Formula & Symmetry & Case & Theory & Remark & Lowest zone-centre optic mode frequency (negative when imaginary) [cm-1] \\
\hline
Al2InAs3 & Imm2 & +1% axial strain in the [001] direction & DFT-PBEsol & - & 64.89 \\
Cd4Hg3Se3Te4 & R3m & - & PET-OMAD-S (machine-learned potential) & - & 13.14 \\
ScTa2Sn4 & I4/mmm & - & PET-MAD-S 1.6 (machine-learned potential) & - & -51.85 \\
MgCd5S2Te4 & P3m1 & - & DFT-PBEsol & - & 22.37 \\
β-InSe & P63/mmc & +1% uniaxial strain along [0001] & r2SCAN+D3(BJ) & - & 15.42 \\
PtSbSe & P3m1 & - & PET-OMAD-S (machine-learned potential) & - & 113.1 \\
Ba3MnBi2O9 & P-3m1 & - & CHGNet 0.3.0 (machine-learned potential) & - & -73.95 \\
YbH4As2 & I41/amd & - & MACE-MPA-0 (machine-learned potential) & - & -319.8 \\
VTiGe & I4/mmm & - & MACE-MPA-0 (machine-learned potential) & - & 128.0 \\
CsLaSn2O6 & P4/mmm & - & DFT-PBEsol & - & -33.00 \\
Mo2Co4ZrTa & P-4m2 & - & PET-OMat-S (machine-learned potential) & - & 53.92 \\
Zn2Hg3Te5 & I-4m2 & - & Stillinger-Weber (force field) & - & 29.54 \\
In4GaAsSb4 & Cm & - & MACE-MPA-0 (machine-learned potential) & - & 42.66 \\
SnAsSe2 & P21/m & - & SevenNet-l3i5 (machine-learned potential) & - & -60.78 \\
TiZrCN & P4/mmm & - & DFT-r2SCAN & - & 245.1 \\
Mn4BeSe3Te2 & Imm2 & - & SevenNet-l3i5 (machine-learned potential) & not the ground state & 20.22 \\
PtPd2C2 & C2 & - & PET-OMat-S (machine-learned potential) & - & 59.60 \\
Fe2Se3O12 & P21/c & - & DFT-r2SCAN & not the ground state & 53.85 \\
NiPdFeV & P2/m & - & DFT-r2SCAN & doubtful & 109.9 \\
H4PbPCl3 & R3 & - & DFT-PBEsol & - & -102.1 \\
Fe3As & Pm-3n & - & SOGGA & - & 124.8 \\
WLaSr2O6 & C2/m & - & CHGNet 0.3.0 (machine-learned potential) & - & 33.23 \\
Sn2MnMo3C2 & P3m1 & - & PET-OMat-S (machine-learned potential) & - & 47.16 \\
PbHf4C2As & P-6m2 & - & PET-OMat-S (machine-learned potential) & - & 54.28 \\
Au2MnCd & Fm-3m & - & DFT-PBEsol & - & 84.74 \\
PbNiLuLi & F-43m & - & PET-OMat-S (machine-learned potential) & - & 116.3 \\
Fe5Pd2Pt2 & C2/m & - & MACE-MPA-0 (machine-learned potential) & - & 87.99 \\
Rh3NiAl4 & P4/mmm & - & DFT-PBEsol & - & 97.75 \\
TiMgP2O8 & C2/m & - & MACE-MPA-0 (machine-learned potential) & - & 101.8 \\
Bi2NiPdLa2 & P-6m2 & - & DFT-PBEsol & - & -67.58 \\
Rh3Co5 & Pmm2 & - & MACE-MPA-0 (machine-learned potential) & - & 89.51 \\
NbTa7 & Pmmm & - & MACE-MPA-0 (machine-learned potential) & - & 53.34 \\